Computed values

crystal	symmetry	case	method	remark	substitution energy [eV]
NbSn4S8Se2	P-3m1	Br substituting for Se, 1 in 6	MACE-MPA-0 (machine-learned potential)	doubtful: it includes the strain energy of another functional's geometry	-0.62
strontium tantalum oxide SrTa4O11	P6322	Bi atom occupying a Ta lattice site (site 1 of 2), 1-in-8 replacement	r2SCAN	-	8.24
Ag-Ga-Sn compound Ag9Ga2Sn	P4/mmm	Cd atom occupying an Ag lattice site (site 2 of 4), 1-in-18 replacement	PBEsol	doubtful	0.06
hexagonal YInO3	P63cm	Ge atom occupying an O lattice site (site 3 of 4), 1-in-18 replacement	rMS-RPBEl	doubtful: it includes the strain energy of another functional's geometry	7.97
V-W-Cr compound V5W2Cr	I4/mmm	Ni atom occupying a Cr lattice site, 1-in-4 replacement	r2SCAN	-	-0.55
La-Pd-Ga-Al compound La2Pd4GaAl3	C222	Zr atom occupying a La lattice site, 1-in-6 replacement	PBEsol	-	1.18
calcium nickel gallium silicide Ca2Ni3GaSi4	P-4m2	Hf atom occupying a Ca lattice site, 1-in-8 replacement	HSE06	-	-0.60
modified spinel Zn2SiO4	-	Ga atom occupying a Zn lattice site (site 2 of 3), 1-in-8 replacement	r2SCAN	-	1.77
Mo3B2	P4/mbm	Nb substituting for Mo (12-fold site), 1 in 18	PBEsol	-	-0.23
Mg-Zn-Ga compound Mg2ZnGa9	P4/mmm	Cd atom occupying a Ga lattice site (site 3 of 4), 1-in-18 replacement	r2SCAN	-	0.17
Hf2SnS5Se	P3m1	Te atom occupying a Se lattice site, 1-in-4 replacement	MACE-MPA-0+D3(BJ) (machine-learned potential)	-	0.81
B5N3P2	Imm2	Si substituting for B (next to 4 N), 1 in 35	optB86b-vdW	doubtful: it includes the strain energy of another functional's geometry	1.63
HfZr3C2N2	Pmm2	Nb substituting for Zr (site 3 of 3), 1 in 12	PBEsol	-	0.97
AlB2-type TiB2	P6/mmm	Cd atom occupying a Ti lattice site, 1-in-8 replacement	LAK	doubtful: it includes the strain energy of another functional's geometry	6.87
lanthanum palladium antimonide LaPd2Sb2	Cmme	Y atom occupying a La lattice site, 1-in-6 replacement	r2SCAN	-	0.99
PtPdSi	Pm	Ga substituting for Pt (site 1 of 3), 1 in 12	r2SCAN	-	2.10
CuGePSe	R3m	Sb atom occupying a Se lattice site, 1-in-13 replacement	vdW-DF3-opt2	doubtful: it includes the strain energy of another functional's geometry	1.32
ZrNbAlC	P-3m1	Si substituting for Al, 1 in 8	r2SCAN+SOC	-	-0.18
orthorhombic MnAl6	-	Au atom occupying an Al lattice site (site 1 of 3), 1-in-24 replacement	rMS-RPBEl	doubtful: it includes the strain energy of another functional's geometry	-0.44
americium antimonide AmSb	R-3m	La atom occupying an Am lattice site, 1-in-14 replacement	PBEsol	-	-0.73
Ti-Ag-Al compound Ti2AgAl3	R-3m	Hg atom occupying an Al lattice site, 1-in-12 replacement	rMS-RPBEl	doubtful: it includes the strain energy of another functional's geometry	0.69
GeBi4Te7	P-3m1	Mo atom occupying a Ge lattice site, 1-in-4 replacement	HSE06	doubtful: it includes the strain energy of another functional's geometry	0.92
LaAuSb	P63/mmc	Pb substituting for Sb, 1 in 12	r2SCAN	doubtful	1.02
Mg-Y-Zn compound MgY3Zn4	R-3m	Mn atom occupying a Mg lattice site, 1-in-4 replacement	HSE06	doubtful: it includes the strain energy of another functional's geometry	0.40